Q: What does PBE give for SrSc2HfGe2 (space group I4mm)?
A: The formation enthalpy is -0.39 eV/atom.

Q: What does PBEsol give for GaAlSe3 (space group R32)?
A: The formation enthalpy is -0.62 eV/atom.

Q: What does PET-MAD-S 1.6 (machine-learned potential) give for WVN2 (space group P-3m1)?
A: The formation enthalpy is -0.78 eV/atom.

Task: estimate the PBEsol result for Li2SrGeS4 (space group I-42m).
Answer: formation enthalpy -1.28 eV/atom

Task: estimate the LAK result for SnPb3 (space group P3m1).
Answer: formation enthalpy 0.10 eV/atom

Q: What does PET-OMat-S (machine-learned potential) give for Ge2BiSb3Te5Se3 (space group Cm)?
A: The formation enthalpy is -0.10 eV/atom.

Q: What does r2SCAN give for TiWO5 (space group Pmn21)?
A: The formation enthalpy is -2.65 eV/atom.

Q: What does PBE+D3(BJ) give for TaNbW2Se6S2 (space group Pm)?
A: The formation enthalpy is -0.78 eV/atom.

Q: What does PBEsol give for Zr4Co4Bi3Sb (space group P-43m)?
A: The formation enthalpy is -0.58 eV/atom.

Q: What does LDA give for chalcopyrite MgGeAs2?
A: The formation enthalpy is -0.24 eV/atom.

Q: What does WC give for K2Na2AsCl (space group Pmn21)?
A: The formation enthalpy is -0.95 eV/atom.

Q: What does MACE-MPA-0 (machine-learned potential) give for W2Ta2S3TeSe4 (space group P3m1) (remark: doubtful: it includes the strain energy of another functional's geometry)?
A: The formation enthalpy is -0.67 eV/atom.

Q: What does PBE give for Cu3TaSe4 (space group P-43m) (remark: doubtful: it includes the strain energy of another functional's geometry)?
A: The formation enthalpy is -0.50 eV/atom.

Task: estimate the r2SCAN+D3(BJ) result for In3GaSe4 (space group Pm).
Answer: formation enthalpy -0.66 eV/atom

Q: What does r2SCAN give for a sheet of VSnS4 (space group P2/m) (1L nanosheet) (remark: doubtful: it includes the strain energy of another functional's geometry)?
A: The formation enthalpy is -0.66 eV/atom.

Q: What does r2SCAN+D3(BJ) give for Li3Al2 (space group R-3m) (remark: doubtful: it includes the strain energy of another functional's geometry)?
A: The formation enthalpy is -0.20 eV/atom.

Task: estimate the PBE+D3(BJ) result for a sheet of NbSnS4 (space group P2/m) (1L nanosheet).
Answer: formation enthalpy -0.67 eV/atom

In experiments on MgZn (phase not stated), the formation enthalpy is -0.0912 eV/atom.
Q: What does PET-MAD-S 1.6 (machine-learned potential) give for MgZn (space group C2/m)?
A: The formation enthalpy is -0.08 eV/atom.

Task: estimate the LDA result for a sheet of VOCl (space group Pmmn) (1L nanosheet) (remark: doubtful: it includes the strain energy of another functional's geometry).
Answer: formation enthalpy -2.01 eV/atom

Task: estimate the PBE result for Ag2Cd (space group Immm).
Answer: formation enthalpy -0.05 eV/atom

In experiments on ZnO (P63mc), the formation enthalpy is -348.3 kJ/mol (zincite, 298 K).
Task: estimate the r2SCAN result for wurtzite ZnO (space group P63mc).
Answer: formation enthalpy -1.63 eV/atom

As measured, CdSO4 (Pmn21) has a formation enthalpy of -222.22 kcal/mol (291 K).
Q: What does r2SCAN+D3(BJ) give for alpha-CdSO4?
A: The formation enthalpy is -1.58 eV/atom.

Task: estimate the PBE+D3(BJ) result for Pt3SSe2Te3 (space group P3m1).
Answer: formation enthalpy -0.36 eV/atom

Task: estimate the PBEsol result for In3GaO6 (space group R3).
Answer: formation enthalpy -1.72 eV/atom